Simulation summary

At the r2SCAN+SOC level, a neutral zirconium vacancy (V_Zr) in ZrCuSn (space group P63mc) (36-atom host supercell) shows a density of states N(E) averaged over approximately EF ± 0.4 eV of 0.362 states/eV per atom.

At the LAK level, Ta substituting for Ti in C40 TiSi2 (space group P6222) (16.7% Ta) shows a density of states N(E) averaged over approximately EF ± 0.4 eV of 0.322 states/eV per atom.

According to DFT-PBEsol, a neutral germanium antisite on the selenium site (Ge_Se) in LaYGeSe (space group R3m) (28-atom host supercell) has a density of states N(E) averaged over approximately EF ± 0.4 eV of 0.485 states/eV per atom.

At the WC level, a hafnium dopant on a zirconium site (Hf_Zr) (8-fold site) in ZrNiCuAl (space group P-6m2) (substitution level 1/8) shows a density of states N(E) averaged over approximately EF ± 0.4 eV of 0.567 states/eV per atom.

At the DFT-r2SCAN level, a neutral Cu vacancy (site 3 of 4) in ScCu8Sn3 (space group P3m1) (36-atom cell) shows a density of states N(E) averaged over approximately EF ± 0.4 eV of 0.355 states/eV per atom.

At the DFT-PBEsol level, AgAu5 (space group P-1) shows a density of states N(E) averaged over approximately EF ± 0.4 eV of 0.273 states/eV per atom.

At the rMS-RPBEl level, Zr3Nb2Ge3 (space group P63/mcm) shows a density of states N(E) averaged over approximately EF ± 0.4 eV of 0.572 states/eV per atom.

According to OFR2, a cadmium dopant on a magnesium site (Cd_Mg) (site 4 of 7) in Mg14YSn (space group Amm2) (substitution level 1/42) has a density of states N(E) averaged over approximately EF ± 0.4 eV of 0.465 states/eV per atom.

At the DFT-PBEsol level, a neutral yttrium antisite on the platinum site (Y_Pt) (site 1 of 3) in Y2Pt4GeSi3 (space group P-4m2) (30-atom host supercell) shows a density of states N(E) averaged over approximately EF ± 0.4 eV of 0.394 states/eV per atom.

At the DFT-PBEsol level, Ca substituting for K in K2HfTaO6 (space group Fm-3m) (1 in 8) shows a density of states N(E) averaged over approximately EF ± 0.4 eV of 0.420 states/eV per atom.

According to vdW-DF, ScTiAl6 (space group P4/mmm) has a density of states N(E) averaged over approximately EF ± 0.4 eV of 0.440 states/eV per atom.

At the r2SCAN+rVV10 level, Hf3Zr4N7 (space group R3) shows a density of states N(E) averaged over approximately EF ± 0.4 eV of 0.321 states/eV per atom.

At the DFT-r2SCAN level, a neutral interstitial oxygen atom (O_i) in Ge3Si7C2 (space group P3m1) (36-atom host supercell) (remark: doubtful: the cells may differ in a second way, such as a distortion that only some of them made, so their differences needn't come from the stated change) shows a density of states N(E) averaged over approximately EF ± 0.4 eV of 0.081 states/eV per atom.

At the DFT-HSE06 level, Au substituting for Ag (next to 1 Ag, 1 In and 7 La) in La3Ag3In (space group P-1) (1 in 12) shows a density of states N(E) averaged over approximately EF ± 0.4 eV of 0.817 states/eV per atom.

According to DFT-HSE06, TaW4Mo (space group P-3m1) has a density of states N(E) averaged over approximately EF ± 0.4 eV of 0.328 states/eV per atom.

At the AM05 level, HfSnS2 (space group R-3m) shows a density of states N(E) averaged over approximately EF ± 0.4 eV of 0.426 states/eV per atom.

At the SCAN level, SrPdPO5 (space group C2/c) shows a density of states N(E) averaged over approximately EF ± 0.4 eV of 0.457 states/eV per atom.

At the DFT-PBEsol level, PdRh2PtAg2 (space group C2/m) shows a density of states N(E) averaged over approximately EF ± 0.4 eV of 1.243 states/eV per atom, a polycrystalline shear modulus in the Voigt-Reuss-Hill approximation of 74.47 GPa, a Young's modulus (Voigt–Reuss–Hill average) of 199.1 GPa, a highest phonon frequency at q = 0 for the cell used in the calculation of 232.4 1/cm, a formation energy referenced to the P2/m phases of RhPtAg and PdRhAg of -1.961 meV atom⁻¹ and a ν_VRH of 0.337.

According to DFT-r2SCAN, Co2RuNiCu3 (space group Amm2) has a density of states N(E) averaged over approximately EF ± 0.4 eV of 0.732 states/eV per atom, a DOS spin polarization near EF of -42.26 % and a largest local spin magnetic moment μ_spin of 1.991 Bohr magnetons.

At the HSE12s level, MgScCu2 (space group Fm-3m) shows a density of states N(E) averaged over approximately EF ± 0.4 eV of 0.555 states/eV per atom.

According to DFT-HSE06, Hg substituting for Ga in Y2ScGa2 (space group P4/mbm) (1 in 12) has a density of states N(E) averaged over approximately EF ± 0.4 eV of 0.659 states/eV per atom.

According to r2SCAN+D3(BJ)-ATM, V3Ga2N (space group P4132) has a density of states N(E) averaged over approximately EF ± 0.4 eV of 0.581 states/eV per atom.

At the MS-B86bl level, Ca2YAg (space group P4mm) shows a density of states N(E) averaged over approximately EF ± 0.4 eV of 1.012 states/eV per atom.

At the DFT-PBEsol level, a neutral zirconium vacancy (V_Zr) (site 2 of 3) in Zr3Ta2AlC2 (space group P3m1) (32-atom host supercell) shows a density of states N(E) averaged over approximately EF ± 0.4 eV of 0.711 states/eV per atom.

According to vdW-DF3-opt2, La2Fe2Al2C (space group C2/m) has a density of states N(E) averaged over approximately EF ± 0.4 eV of 0.778 states/eV per atom.

According to DFT-HSE06, a neutral native fluorine interstitial (F_i) in BaO2F (space group R3m) (32-atom host supercell) (remark: doubtful: the cells may be in different spin or electronic states, so their differences needn't come from the stated change) has a density of states N(E) averaged over approximately EF ± 0.4 eV of 0.316 states/eV per atom.

At the DFT-r2SCAN level, Pt2Si (space group P-62m) shows a density of states N(E) averaged over approximately EF ± 0.4 eV of 0.205 states/eV per atom.

At the r2SCAN+SOC level, a carbon dopant on a nitrogen site (C_N) in Ba6PdN (space group R-3) (substitution level 1/4) shows a density of states N(E) averaged over approximately EF ± 0.4 eV of 0.945 states/eV per atom.

At the DFT-HSE06 level, a copper dopant on a germanium site (Cu_Ge) in L12 Ni3Ge (substitution level 1/8) shows a density of states N(E) averaged over approximately EF ± 0.4 eV of 0.227 states/eV per atom, a DOS spin polarization near EF of 36.83 %, a total magnetic moment per cell of 11.09 Bohr magnetons and a largest local spin magnetic moment μ_spin of 0.657 Bohr magnetons.

At the HISS level, IrNiCu4Ag (space group Cm) shows a density of states N(E) averaged over approximately EF ± 0.4 eV of 0.334 states/eV per atom and a formation energy referenced to the Cm phases of IrNiCu5 and IrNiAg5 of 46.56 meV atom⁻¹.

At the DFT (LDA) level, LuMn2C2 (space group Fddd) shows a density of states N(E) averaged over approximately EF ± 0.4 eV of 0.740 states/eV per atom.

At the HISS level, a tin dopant on a germanium site (Sn_Ge) in Sr2Cu3Ga4Ge (space group P-4m2) (substitution level 1/4) shows a density of states N(E) averaged over approximately EF ± 0.4 eV of 0.313 states/eV per atom.